Computed values

cubic Mg2Si, W at the Mg position (WMg), substituted fraction x = 1/32 by hybrid DFT (HSE06) (remark: doubtful: the moment doesn't fit the electron count, so bands are partly filled on this k-mesh) → total spin magnetic moment of the cell 0.750 Bohr magnetons, maximum site-projected spin moment 0.546 Bohr magnetons
MoPt2 intermetallic, (001) thin film, t ≈ 12 Å, outermost Pt atoms replaced with Au by DFT (PBEsol) → workfunction 5.33 eV
Ag2CdSiS2Se2 [#5], Ca at the Ag position (CaAg), substituted fraction x = 1/8 by DFT (r2SCAN) → substitution energy -2.13 eV
tungsten chromium nitride W5CrN6 [#156], neutral missing W atom (VW) (site 5 of 5), 48-atom supercell, referenced to the pure elements by DFT (PBEsol) → formation energy E_f 2.16 eV
barium tungsten indium oxide Ba2WInO6 [#225], neutral interstitial W (W_i), 30-atom supercell, referenced to the pure elements by DFT (r2SCAN) → formation energy E_f 8.50 eV
copper silver tin antimonide CuAg5Sn2Sb2 [#6] by DFT (r2SCAN) → ΔH_f 0.12 eV/atom
As2O3 [#4] by HSE06+D3 → average interlayer spacing 4.528 Å
ordered FrBr0.4I0.6 [#12], (110) surface plane, 15.2 Å thick layer by hybrid DFT (HSE06) → mean nearest-neighbour distance 3.671 Å, geometric slab thickness excluding atomic radii 14.45 Å, shortest interatomic contact 3.416 Å
hafnium cobalt phosphide Hf2Co12P7 [#174], neutral missing Co atom (VCo) (site 1 of 4), 42-atom supercell by DFT (r2SCAN) → N(E) within ~0.4 eV of E_F 0.456 states/eV per atom, spin polarization ratio near the Fermi energy 7.72 %, total spin magnetic moment of the cell 12.71 Bohr magnetons, maximum site-projected spin moment 1.300 Bohr magnetons
VRh intermetallic [#65], (100) surface plane, 14.4 Å thick layer by DFT (PBEsol) → N(E) within ~0.2 eV of E_F 1.232 states/eV per atom
TaMoSi2C4 [#156], (11-20) surface plane, 4.7 Å thick layer by hybrid DFT (HSE06) (remark: doubtful: it includes the strain energy of another functional's geometry) → E_surf 2.09 J m⁻²
RuIr intermetallic [#51], (001) surface plane, 9.4 Å thick layer by r2SCAN+rVV10 → workfunction 5.43 eV
scandium rhodium cobalt germanide Sc3RhCo2Ge3 [#38], (010) surface plane, 5.5 Å thick layer by hybrid DFT (HSE06) → N(E) within ~0.2 eV of E_F 0.321 states/eV per atom, spin polarization ratio near the Fermi energy 6.22 %, maximum site-projected spin moment 1.904 Bohr magnetons
GeSi2 [#53], neutral interstitial Ge (Ge_i), 24-atom cell, Si-rich growth conditions by optB86b-vdW (remark: doubtful: it includes the strain energy of another functional's geometry) → formation energy E_f 3.46 eV
hafnium carbide Hf4C3 [#166], (10-11) surface plane, 8.5 Å thick layer by DFT (r2SCAN) → mean nearest-neighbour distance 2.180 Å, geometric slab thickness excluding atomic radii 7.747 Å, shortest interatomic contact 2.023 Å
ZrBi [P4/nmm], neutral Bi interstitial, 32-atom cell by DFT (PBEsol) → N(E) within ~0.4 eV of E_F 0.649 states/eV per atom
SrRhPF [#129], Ga at the Rh position (GaRh), substituted fraction x = 1/8 by MACE-MPA-0 (machine-learned potential) → substitution energy 1.27 eV
HfSnPtSe6 [Cm] by OFR2 → computed minimum direct band gap 1.201 eV
TaWS3Se [Pm] by HISS → N(E) within ~0.4 eV of E_F 0.278 states/eV per atom
TiTa2Ru5Al2 [P4/mmm] by DFT (PBEsol) → N(E) within ~0.4 eV of E_F 0.438 states/eV per atom, VRH shear modulus G 120.3 GPa, Young's modulus (Voigt–Reuss–Hill average) 309.1 GPa, elastic stiffness constant C11 422.8 GPa, elastic stiffness constant C12 135.7 GPa, elastic stiffness constant C13 151.1 GPa
Ti6CoCu5 intermetallic [#35] by MACE-MPA-0 (machine-learned potential) (remark: without LO-TO splitting) → maximum zone-center phonon frequency (no LO-TO splitting) 289 cm^-1
indium aluminum carbide InAl2C [#12] by hybrid DFT (HSE06) → computed band gap E_g 0.00 eV
chalcopyrite CuGaSe2, Fe at the Ga position (FeGa), substituted fraction x = 1/8 by DFT (PBEsol) (remark: doubtful: the moment doesn't fit the electron count, so bands are partly filled on this k-mesh) → computed highest occupied to lowest unoccupied eigenvalue gap 0.000 eV
tin platinum oxide SnPt2O6 [#12], 2D sheet, 1-layer-thick film by rVV10 → IP 7.23 eV
manganese gallium silicide MnGaSi [#139], (110) surface plane, 8.3 Å thick layer by DFT (r2SCAN) (remark: doubtful) → N(E) within ~0.2 eV of E_F 0.376 states/eV per atom, spin polarization ratio near the Fermi energy 1.96 %, maximum site-projected spin moment 3.263 Bohr magnetons
hafnium niobium molybdenum carbide Hf3Nb2Mo3C4 [#156] by r2SCAN+SOC → N(E) within ~0.4 eV of E_F 0.678 states/eV per atom
strontium niobium oxide Sr2NbO4 [#139], neutral Ar interstitial (Ar_i), 35-atom supercell by DFT (PBEsol) → N(E) within ~0.4 eV of E_F 0.347 states/eV per atom
AuNiBi intermetallic [#216], Ag at the Ni position (AgNi), substituted fraction x = 1/8 by AM05 (remark: doubtful: it includes the strain energy of another functional's geometry) → substitution energy 0.40 eV
AlB2N3 [#186], Si at the Al position (SiAl), 12.5% Si doping by r2SCAN0 → computed largest spacing between adjacent energy levels near the Fermi level 4.625 eV, computed highest occupied to lowest unoccupied eigenvalue gap 0.000 eV, total spin magnetic moment of the cell 1 Bohr magnetons, maximum site-projected spin moment 0.051 Bohr magnetons
AgZn2BO4 [#121] by LAK (remark: doubtful: it includes the strain energy of another functional's geometry) → ΔH_f -1.74 eV/atom
ordered Cd0.6Hg0.2Zn0.2S [#160] by Stillinger-Weber (force field) (remark: without LO-TO splitting) → maximum zone-center phonon frequency (no LO-TO splitting) 441 cm^-1
Mg2PtPd intermetallic [#65] by WC → N(E) within ~0.4 eV of E_F 0.247 states/eV per atom